Calculated properties

Crystal; System; Method; Remark; Energy required for removal at the least strongly held site found, any ligands being taken from the surface [eV]
rearranged fluorinated (0001) surface of hexagonal La2O3, with F, after O → 2 F exchange at 0.8 O per nm²; removal of one surface atom as LaF3(g), A = 1.20 nm² per surface cell; HSE06//r2SCAN+rVV10; "not checked against measurements; an upper bound"; 5.22
reconstructed fluorinated monoclinic HfO2(-111) surface bearing F, after adsorption of 4.6 HF/nm²; removal of one surface atom as HfF4(g), A = 1.31 nm² per surface cell; RPBE//r2SCAN+rVV10; "not checked against measurements; a rebuilt layer, which a real surface needn't reach; an upper bound"; 0.50
Cl-covered In0.5Ga0.5As(110) at a coverage of 11.0 Cl atoms/nm², starting from the clean surface; removal of one surface atom as InCl3(g), A = 1.46 nm² per surface cell; HSE06//r2SCAN+rVV10; "not checked against measurements; a rebuilt layer, which a real surface needn't reach; an upper bound; the alloy is an ordered stand-in"; 0.61
H-terminated Ge(110) (one H per top Ge atom) with 4.4 H per nm² replaced by Br; removal of one surface atom as GeBr2(g), A = 1.36 nm² per surface cell; HSE06//r2SCAN+rVV10; "not checked against measurements; an upper bound"; 2.91
Cl adsorbed on clean Au(111), coverage 20.6 nm⁻²; removal of one surface atom as AuCl2(g), A = 0.87 nm² per surface cell; RPBE//r2SCAN+rVV10; "not checked against measurements; a lower structure may exist; a rebuilt layer, which a real surface needn't reach; an upper bound"; 0.14
amorphous Si2N2O functionalized with 1.7 NH2, 3.4 OH and 3.4 NH nm⁻², plus 3.4 adsorbed HCl nm⁻²; removal of one surface atom as SiCl4(g), A = 1.18 nm² per surface cell; rev-vdW-DF2//r2SCAN+rVV10; "not checked against measurements; a rebuilt layer, which a real surface needn't reach; an upper bound; one patch of a glass that a learned potential made; the starting surface has a lower form"; 5.62
F-covered GaAs(110) at a coverage of 13.3 F atoms/nm², starting from the clean surface; removal of one surface atom as GaF3(g), A = 1.35 nm² per surface cell; HSE06//r2SCAN+rVV10; "not checked against measurements; a rebuilt layer, which a real surface needn't reach; an upper bound"; 1.58
F adsorbed on clean Rh(100), coverage 13.9 nm⁻²; removal of one surface atom as RhF3(g), A = 1.15 nm² per surface cell; RPBE//r2SCAN+rVV10; "not checked against measurements; an upper bound"; 0.88
diamond(100)-(2×1), with one H on each dimer atom, after replacing 11.9 H per nm² by Br; removal of one surface atom as CBr4(g), 1.01 nm² cell; RPBE//r2SCAN+rVV10; "not checked against measurements; a rebuilt layer, which a real surface needn't reach; an upper bound"; 2.25
cubic TaN(100), bare before modification, with each of 7.8 N per nm² replaced by 3 F; removal of one surface atom as NF3(g), A = 0.77 nm² per surface cell; RPBE//r2SCAN+rVV10; "not checked against measurements; a rebuilt layer, which a real surface needn't reach; an upper bound; r2SCAN+rVV10's magnetism here may be an artefact; the slab may be too thin; the starting surface has a lower form"; 13.25
4H-SiC(000-1) surface with every top-layer C capped by one H, after 9.2 H per nm² are exchanged for I; removal of one surface atom as SiI4(g), A = 0.98 nm² per surface cell; r2SCAN+rVV10; "not checked against measurements; an upper bound; on the hexagonally stacked one of this polytype's two terraces; this coverage is unstable against its neighbours, or a lower structure was missed"; -2.88
GaN(10-10) with one OH on each top Ga and one H on each top N, after adsorption of 1.0 HF per nm²; removal of one surface atom as NH3(g), A = 0.99 nm² per surface cell; RPBE//r2SCAN+rVV10; "not checked against measurements; a rebuilt layer, which a real surface needn't reach; an upper bound"; 0.15
initially bare Cu(100), after adsorbing 7.9 F per nm²; removal of one surface atom as Cu(g), 1.01 nm² cell; rev-vdW-DF2//r2SCAN+rVV10; "not checked against measurements; an upper bound"; 3.71
I adsorbed on clean W(110), coverage 7.1 nm⁻²; removal of one surface atom as WI(g), A = 0.85 nm² per surface cell; rev-vdW-DF2//r2SCAN+rVV10; "not checked against measurements; an upper bound"; 9.69
O-covered ZrN(100) at a coverage of 19.1 O atoms/nm², starting from the clean surface; removal of one surface atom as ZrO2(g), A = 0.84 nm² per surface cell; r2SCAN+rVV10; "not checked against measurements; a rebuilt layer, which a real surface needn't reach; an upper bound; the slab may be too thin"; 9.43
F-covered InP(110) at a coverage of 16.3 F atoms/nm², starting from the clean surface; removal of one surface atom as PF3(g), A = 1.47 nm² per surface cell; RPBE//r2SCAN+rVV10; "not checked against measurements; a rebuilt layer, which a real surface needn't reach; an upper bound"; 0.40
H adsorbed on clean Co(0001), coverage 19.0 nm⁻²; removal of one surface atom as Co(g), A = 0.63 nm² per surface cell; r2SCAN+rVV10; "not checked against measurements; an upper bound"; 6.30
initially unpassivated silicon (111), 2×2 adatom model with rest atoms, after adsorbing 10.4 iodine atoms per nm²; removal of one surface atom as SiI2(g), A = 1.53 nm² per surface cell; rev-vdW-DF2//r2SCAN+rVV10; "not checked against measurements; a rebuilt layer, which a real surface needn't reach; an upper bound"; 2.71
hydroxylated, reconstructed SrO-terminated (001) surface of tetragonal SrTiO3, with OH bridging two Sr and lattice OH, after replacing 3.3 OH per nm² by Cl; removal of one surface atom as SrCl2(g), A = 1.21 nm² per surface cell; RPBE//r2SCAN+rVV10; "not checked against measurements; an upper bound"; 2.54